{"formula": "TiPd₃In", "sg": "C2/m, monoclinic", "xc": "DFT (r2SCAN)", "resistivity times mean free path along worst axis [×10⁻¹⁶ Ω m²]": 36.2}
{"formula": "MgTiF₆ (magnesium hexafluorotitanate)", "sg": "R3̄, rhombohedral", "xc": "r2SCAN + SOC", "valence spin splitting [meV]": 0.00, "valence spin splitting coefficient α [eV Å]": 0.00, "conduction spin splitting [meV]": 0.00, "conduction spin splitting coefficient α [eV Å]": 0.00}
{"formula": "Sc2HfRh5Si2", "sg": "P4/mbm", "xc": "DFT (r2SCAN)", "electrons per atom (filled shells, Si 3p)": 2.7, "band centre from the Fermi level (filled shells, Si 3p) [eV]": -4.70}
{"formula": "Zr2RuIn", "sg": "P2/m", "xc": "DFT (r2SCAN)", "quadrupole coupling size (Ru) [MHz]": 77.6, "highest NQR line (Ru) [MHz]": 22.9, "field gradient Vzz (In) [×10²¹ V/m²]": -8.11, "field gradient's asymmetry (In)": 0.03, "quadrupole coupling size (In) [MHz]": 151, "highest NQR line (In) [MHz]": 25.2}
{"formula": "Sr₂La₂MgTi₃O₁₂", "sg": "P1, triclinic", "xc": "DFT (r2SCAN)", "elastic constant (C44) [GPa]": 106, "elastic constant (C55) [GPa]": 99.2, "elastic constant (C66) [GPa]": 64.6, "elastic constant (C14) [GPa]": 1.2, "elastic constant (C15) [GPa]": -5.3, "elastic constant (C16) [GPa]": -5.6}
{"formula": "TaNb₂Fe₈Al", "sg": "P3m1, trigonal", "xc": "DFT (r2SCAN)", "log moment slope with log volume": 1.39, "hydrostatic bulk modulus [GPa]": 168}
{"formula": "MgFe4Ge6", "sg": "I-42m", "xc": "DFT (r2SCAN)", "mean Bader charge (Mg) [e]": 1.60, "mean Bader charge (Fe) [e]": -0.15, "mean Bader charge (Ge) [e]": -0.16}
{"formula": "Y₅Ge₃", "sg": "I4/mcm, tetragonal", "xc": "DFT (r2SCAN)", "electrons per atom (filled shells, Y 4d)": 2.0, "band centre from the Fermi level (filled shells, Y 4d) [eV]": -1.88, "electrons per atom (filled shells, Ge 4s)": 1.4, "band centre from the Fermi level (filled shells, Ge 4s) [eV]": -8.46, "electrons per atom (filled shells, Ge 4p)": 3.2, "band centre from the Fermi level (filled shells, Ge 4p) [eV]": -2.30}
{"formula": "Cs(NH3)NH2", "sg": "Pnma", "xc": "DFT (r2SCAN)", "field gradient Vzz (Cs) [×10²¹ V/m²]": -5.03, "field gradient's asymmetry (Cs)": 0.79, "quadrupole coupling size (Cs) [MHz]": 0.417, "highest NQR line (Cs) [MHz]": 0.083}
{"formula": "La₂Ni₂SbAs", "sg": "P6̄m2, hexagonal", "xc": "DFT (r2SCAN)", "states at the Fermi level per eV per atom of its element (As 4p)": 0.084}
{"formula": "Sc₅Pd₂Al₄", "sg": "Pbam, orthorhombic", "xc": "DFT (r2SCAN)", "interband ε2 (0.5 eV)": 63, "interband ε2 (0.75 eV)": 38, "interband ε2 (1 eV)": 36, "interband ε2 (1.25 eV)": 27, "interband ε2 (1.5 eV)": 25, "interband ε2 (2 eV)": 21}
{"formula": "Cs₂LiMoBr₆", "sg": "Fm3̄m, cubic", "xc": "r2SCAN+U+rVV10", "mean electron mass [m_e]": 1.00}
{"formula": "Sr2CaRhO6", "sg": "P21/c", "xc": "DFT (r2SCAN)", "elastic constant (C11) [GPa]": 184, "elastic constant (C12) [GPa]": 108, "elastic constant (C13) [GPa]": 80.5, "elastic constant (C22) [GPa]": 176, "elastic constant (C23) [GPa]": 68.9, "elastic constant (C33) [GPa]": 225}
{"formula": "LaZrNbN₃", "sg": "P2₁/m, monoclinic", "xc": "hybrid DFT (HSE06)", "calculated band gap [eV]": 0.00}
{"formula": "Sc3Cu2Ag", "sg": "P4/mmm", "xc": "DFT (r2SCAN)", "absorption of a small sphere in water (400 to 700 nm) [μm²/μm³]": 27, "absorption of a small sphere in water (700 to 1350 nm) [μm²/μm³]": 8.9}
{"formula": "CaAu₁₀In", "sg": "Pmmm, orthorhombic", "xc": "DFT (r2SCAN)", "volume [Å³/atom]": 20.6}
{"formula": "Zr₄ZnO₂", "sg": "Cmcm, orthorhombic", "xc": "DFT (r2SCAN)", "states at the Fermi level [per eV per atom]": 0.40}
{"formula": "Dy₃WO₆(BO₃)", "sg": "P6₃, hexagonal", "xc": "hybrid DFT (HSE06)", "remark": "4f levels left out", "calculated least direct gap [eV]": 4.95, "calculated band gap with spin-orbit coupling [eV]": 4.83, "calculated least direct gap with spin-orbit coupling [eV]": 4.87}
{"formula": "Sc₂InPuO₈", "sg": "Cmmm, orthorhombic", "xc": "r2SCAN+U", "calculated band gap [eV]": 1.60}
{"formula": "fingerite (Cu₁₁V₆O₂₆)", "xc": "DFT (r2SCAN)", "shear modulus [GPa]": 44.2, "Young's modulus [GPa]": 112, "Poisson ratio": 0.27, "density [g/cm³]": 4.82, "hydrostatic bulk modulus [GPa]": 74.4, "universal anisotropy index": 0.72, "lab value": "density = 4.776 g/cm³ (fingerite, from X-ray cell)"}
{"formula": "SrPdP₂", "sg": "Cmcm, orthorhombic", "xc": "DFT (r2SCAN)", "wavelength (dip in reflectance) [nm]": 400, "reflectance (dip in reflectance) [%]": 29}
{"formula": "Y₃ScSi₂C", "sg": "Immm, orthorhombic", "xc": "DFT (r2SCAN)", "electrons per atom (filled shells, Y 4d)": 1.9, "electrons per atom (filled shells, Sc 3d)": 1.7, "band centre from the Fermi level (filled shells, Sc 3d) [eV]": -2.38, "electrons per atom (filled shells, Si 3p)": 3.4, "band centre from the Fermi level (filled shells, Si 3p) [eV]": -2.00, "electrons per atom (filled shells, C 2p)": 3.4}
{"formula": "α-tantalum hemicarbide", "sg": "P3̄m1, trigonal", "xc": "DFT (r2SCAN)", "electrons per atom (filled shells, Ta 5d)": 3.8, "band centre from the Fermi level (filled shells, Ta 5d) [eV]": -3.15, "electrons per atom (filled shells, C 2p)": 3.3, "band centre from the Fermi level (filled shells, C 2p) [eV]": -4.96}
{"formula": "ScCo₂RhB", "sg": "P4/mmm, tetragonal", "xc": "DFT (r2SCAN)", "quadrupole coupling size (Co) [MHz]": 72.2, "highest NQR line (Co) [MHz]": 15.5, "field gradient Vzz (Rh) [×10²¹ V/m²]": -7.31, "field gradient's asymmetry (Rh)": 0.00, "field gradient Vzz (B) [×10²¹ V/m²]": 0.09, "field gradient's asymmetry (B)": 0.00}
{"formula": "YPt₄ZnAl₂", "sg": "R3̄m, rhombohedral", "xc": "DFT (r2SCAN)", "states at the Fermi level [per eV per atom]": 0.31}
{"formula": "UCo3", "sg": "R-3m", "xc": "DFT (r2SCAN)", "mean Bader basin volume (U) [Å³]": 18.8, "mean Bader basin volume (Co) [Å³]": 12.1}
{"formula": "Y3Pd3Zn8", "sg": "Immm", "xc": "DFT (r2SCAN)", "elastic constant (C11) [GPa]": 137, "elastic constant (C12) [GPa]": 82.0, "elastic constant (C13) [GPa]": 86.5, "elastic constant (C22) [GPa]": 120, "elastic constant (C23) [GPa]": 64.5, "elastic constant (C33) [GPa]": 141}
{"formula": "AgAu3In", "sg": "P21/m", "xc": "DFT (r2SCAN)", "states at the Fermi level per eV per atom of its element (Ag 4d)": 0.049, "states at the Fermi level per eV per atom of its element (Au 5d)": 0.077, "states at the Fermi level per eV per atom of its element (In 5s)": 0.14, "states at the Fermi level per eV per atom of its element (In 5p)": 0.35}
{"formula": "NpAm₆O₁₂", "sg": "R3̄, rhombohedral", "xc": "r2SCAN+U", "states at the Fermi level [per eV per atom]": 0.47}
{"formula": "Rb₂Pu₃OsO₁₂", "sg": "P1̄, triclinic", "xc": "r2SCAN+U", "electrons per atom (filled shells, Rb 4p)": 6.0, "band centre from the valence band top (filled shells, Rb 4p) [eV]": -9.86, "electrons per atom (filled shells, Pu 6d)": 1.4, "band centre from the valence band top (filled shells, Pu 6d) [eV]": -4.38, "electrons per atom (filled shells, Pu 5f)": 4.9, "band centre from the valence band top (filled shells, Pu 5f) [eV]": -1.97}
{"formula": "Sc₂MnRh₃", "sg": "P3̄m1, trigonal", "xc": "DFT (r2SCAN)", "energy of formation [eV/atom]": -0.91}
{"formula": "Sr₃Pd₄Bi₄", "sg": "Immm, orthorhombic", "xc": "r2SCAN+rVV10", "reflectance (450 nm) [%]": 35, "reflectance (550 nm) [%]": 42, "reflectance (633 nm) [%]": 49, "reflectance (650 nm) [%]": 50}